Calculated properties

Compound & Space group & Case & Theory & Remark & Result \\
\hline
baddeleyite-type hafnia & - & In dopant on a Hf site complexed with a Ta dopant on a Hf site, charge 0, atom: Ta with 7 O at 1.93 to 2.22 Å, part of the defect & r²SCAN ΔSCF & such values missed their lab check, which had only other elements; the frozen core may make Ta's shifts 10 to 20% too large & ΔE$_{B}$(Ta 4f) relative to Ta_Hf (q = +1) -0.32 eV; initial-state component of the Ta 4f XPS chemical shift, referenced to tantalum substituting for hafnium in the +1 charge state -0.32 eV; final-state component of the Ta 4f CLS (vs. Ta_Hf with q = +1) 0.00 eV \\
HZO (HfZrO$_{4}$) & Pc & C dopant on an O site complexed with a Ta dopant on a Hf site, polar orthorhombic phase, Hf and Zr in alternate (001) planes, charge +3, on the O site with 2 Hf at 2.04 to 2.13 Å and 1 Zr at 2.17 Å, atom: Ta with 6 O at 1.96 to 2.20 Å and 1 C at 2.04 Å, part of the defect & HSE06 ΔSCF on r²SCAN geometries & such values missed their lab check, which had only other elements; the frozen core may make Ta's shifts 10 to 20% too large & ΔE$_{B}$(Ta 4f) relative to Ta_Hf (q = +1) -0.74 eV \\
amorphous HfO2 between TaN(001) electrodes with 4.8 more O per nm² & - & Ta atom (bonded to 2 O at 2.01 to 2.02 Å and 4 N at 2.11 to 2.38 Å; bonded to the added O; in the electrode's outer plane) at interstitial O (1.9 Å into the amorphous HfO2 from the electrode's outer plane) in a stack & PBEsol ΔSCF on r²SCAN geometries & atoms' shifts narrowly missed their lab check; one small model of the interface; the stack has a lower, rebuilt form; includes a wider rearrangement of the stack & E$_{B}$(Ta 4f, with defect) − E$_{B}$(Ta 4f, same atom without defect) -0.11 eV; ΔE$_{B}$^initial(Ta 4f) vs. the same atom without the defect -0.12 eV; Ta 4f chemical shift due to final-state effects, relative to the same atom in the defect-free system 0.01 eV \\